CsK3Ag2SbBi [Pm] by PBE -> energy of mixing from K4Ag2SbBi and Cs4Ag2SbBi in the Amm2 structure 12.79 meV/atom